formula & space group & case & functional & remark & substitution energy [eV] \\
\hline
Ge3Si3C4 & Imm2 & Ga substituting for Ge (site 1 of 3), 1 in 15 & PET-OMat-S (machine-learned potential) & - & -0.80 \\
1T-niobium diselenide & P-3m1 & rhenium substituting for niobium (Re(Nb)), on 1 of 9 sublattice sites & BEEF-vdW & doubtful: it includes the strain energy of another functional's geometry & 1.42 \\